Simulation summary

dielectric-dependent r2SCAN hybrid on r2SCAN geometries predicts that N_Si at an a-type edge threading dislocation in silicon carbide (No. 186) (4H crystal, dislocation running along [0001], b = 1/3⟨11-20⟩, plane of glide (1-100), energetically preferred core of those found, line coverage of one defect per 10.1 Å) (remark: the same calculation in r2SCAN missed its lab check in Si; may not be converged with the cell's size; a better reconstructed core would probably bind less) has a defect–dislocation binding energy for q = +1, positive for attraction of 5.72 eV.
HSE06 on r2SCAN geometries gives Bi on Si's site at the perfect screw dislocation in Si (Fd-3m) (Burgers vector 1/2⟨110⟩, line along ⟨110⟩, core structure: glide set, reconstructed with a double period, one defect per 15.4 Å of line) (remark: the same calculation in r2SCAN missed its lab check) a defect–dislocation binding energy for q = +1, positive for attraction of 0.39 eV.
HSE06 on r2SCAN geometries predicts that substitutional P on the B site at the As-core 30° Shockley partial in boron arsenide (No. 216) (Burgers vector 1/6⟨112⟩, line along ⟨110⟩, glide plane (111), core structure: glide set, with its core atoms paired along the line, one defect per 13.5 Å of line) (remark: the same calculation in r2SCAN missed its lab check in Si) has a defect–dislocation interaction energy, attraction counted as positive, Fermi energy 0.12 eV above the valence band edge of 0.16 eV and a defect–dislocation interaction energy, attraction counted as positive, Fermi energy 1.16 eV above the valence band edge of 1.69 eV.
DFT-r2SCAN gives S dopant on the P sublattice at the In-core Lomer dislocation (pure edge) in indium(III) phosphide (No. 216) (Burgers vector 1/2⟨110⟩, line along ⟨110⟩, glide plane (001), core structure: 5/7 ring, one defect per 16.7 Å of line) (remark: this method missed its lab check in Si; includes the potential of a charged line, which depends on the cell; the crystal between the cell's cores is strongly sheared) a defect–dislocation interaction energy, attraction counted as positive, Fermi energy 0.37 eV above the valence band edge of 0.85 eV and a defect–dislocation interaction energy, attraction counted as positive, Fermi energy 0.61 eV above the valence band edge of 0.85 eV.
HSE06 on r2SCAN geometries gives Ni_i at the 90° Ga-core Shockley partial in gallium(III) arsenide (No. 216) (Burgers vector 1/6⟨112⟩, line along ⟨110⟩, glide plane (111), core structure: glide set, with the double-period reconstruction, one defect per 16.0 Å of line) (remark: the same calculation in r2SCAN missed its lab check in Si; includes the potential of a charged line, which depends on the cell) a defect–dislocation binding energy at midgap EF, q = +1 at the core and q = 0 in the bulk, positive for attraction of 1.11 eV and a defect–dislocation binding energy for q = +1, positive for attraction of 1.19 eV.
DFT-r2SCAN gives Ni interstitial at the c-type screw TD in aluminum nitride (No. 186) (Burgers vector b = [0001], ξ ∥ [0001], most stable core structure found, defect spacing of 10.0 Å along the dislocation line) (remark: this method missed its lab check in Si) a defect–dislocation interaction energy, attraction counted as positive, Fermi energy 1.18 eV above the valence band edge of 5.38 eV and a defect–dislocation interaction energy, attraction counted as positive, Fermi energy 3.33 eV above the valence band edge of 6.35 eV.